First-principles data

Calculations on orthorhombic Ti2SiGe in Pmmm (biaxial ε∥ = +3%, (001) plane) with DFT (LDA) yield a density of states within about 0.2 eV of the Fermi level of 0.559 states/eV per atom and a mean in-plane stress, positive in tension of 4.982 GPa.

With DFT-PBE, we obtain for Fe3Ni3Si2 in Pmmm a density of states within about 0.2 eV of the Fermi level of 0.645 states/eV per atom, a spin polarisation near the Fermi level of -53.11 % and a largest spin moment on one atom of 2.118 μB.

With TPSS, we obtain for AuInSSe in R3m a density of states within about 0.2 eV of the Fermi level of 0.474 states/eV per atom and a mean Fermi velocity of 5.108 10⁵ m/s.

With RPBE, we obtain for orthorhombic PtCuGe2 in Pnnm a density of states within about 0.2 eV of the Fermi level of 0.355 states/eV per atom.

With DFT-r2SCAN, we obtain for orthorhombic Ta3Nb5 in Pmmm (with the lattice vectors of Ta3Mo5) a density of states within about 0.2 eV of the Fermi level of 1.247 states/eV per atom.

With DFT-r2SCAN, we obtain for simple cubic elemental tin (remark: doubtful) a density of states within about 0.2 eV of the Fermi level of 0.550 states/eV per atom and a mean Fermi velocity of 13.61 10⁵ m/s.

With TPSS, we obtain for TiMoN2 in P-6m2 (-1.5% biaxial strain in the (0001) plane) a density of states within about 0.2 eV of the Fermi level of 0.527 states/eV per atom.

With DFT (LDA), we obtain for orthorhombic CoNiGe2 in Pmn2_1 (+2.25% [001]/[010] shear strain) a density of states within about 0.2 eV of the Fermi level of 0.374 states/eV per atom.

With AM05, we obtain for trigonal TiPb2S4Se2 in P-3m1 a density of states within about 0.2 eV of the Fermi level of 0.462 states/eV per atom.

Calculations on Al4C2Sn in R3m with r2SCAN+rVV10 yield a density of states within about 0.2 eV of the Fermi level of 0.224 states/eV per atom.

With DFT-PBE, we obtain for rhombohedral NiCu5Al2 in R-3m (with the lattice vectors of AgCu5Al2) a density of states within about 0.2 eV of the Fermi level of 0.356 states/eV per atom.

With rSCAN, we obtain for TaV3Si3Ge in Pm (remark: doubtful: the cells may differ in a second way, such as a distortion that only some of them made, so their differences needn't come from the stated change) a density of states within about 0.2 eV of the Fermi level of 0.509 states/eV per atom.

Calculations on BiInSb2Te6 in Cm with PBE+D3(BJ) (remark: doubtful) yield a density of states within about 0.2 eV of the Fermi level of 0.070 states/eV per atom.

With DFT-r2SCAN, we obtain for Ti2CN in R-3m a density of states within about 0.2 eV of the Fermi level of 0.300 states/eV per atom and a mean Fermi velocity of 6.514 10⁵ m/s.

With DFT-PBEsol, we obtain for hexagonal Co3Ge2 in P-6m2 a density of states within about 0.2 eV of the Fermi level of 0.947 states/eV per atom, a spin polarisation near the Fermi level of -31.89 % and a largest spin moment on one atom of 0.806 μB.

Calculations on beta-Ti3Au in Pm-3n with revTPSS yield a density of states within about 0.2 eV of the Fermi level of 0.975 states/eV per atom.

With DFT-PBEsol, we obtain for Hf2Nb in P-3m1 a density of states within about 0.2 eV of the Fermi level of 0.876 states/eV per atom.

Calculations on tetragonal Sr2TiNbO6 in P4/mmm with PW91 yield a density of states within about 0.2 eV of the Fermi level of 0.210 states/eV per atom.

With LAK, we obtain for monoclinic Ti4AlSi3 in Pm (biaxial ε∥ = -2.4%, (010) plane) a density of states within about 0.2 eV of the Fermi level of 0.494 states/eV per atom.

With WC, we obtain for WMo in Cmmm (at 6 GPa) a density of states within about 0.2 eV of the Fermi level of 0.538 states/eV per atom and a mean Fermi velocity of 8.053 10⁵ m/s.

With r2SCAN+rVV10, we obtain for monoclinic Ni2GeSi in P2_1/m a density of states within about 0.2 eV of the Fermi level of 0.284 states/eV per atom.

Calculations on cubic copper dialuminide (CuAl2) in Fm-3m (with the lattice vectors of PtAl2) with DFT-PBEsol yield a density of states within about 0.2 eV of the Fermi level of 0.298 states/eV per atom and a mean Fermi velocity of 11.14 10⁵ m/s.

With DFT-PBEsol, we obtain for rhombohedral PtCo3SiS2 in R-3m a density of states within about 0.2 eV of the Fermi level of 0.802 states/eV per atom, a spin polarisation near the Fermi level of 0.61 % and a largest spin moment on one atom of 0.705 μB.

Calculations on rhombohedral Co3NiGeSi3 in R3 (+1.5% [11-20]/[1-100] shear strain) with DFT-PBE yield a density of states within about 0.2 eV of the Fermi level of 0.400 states/eV per atom.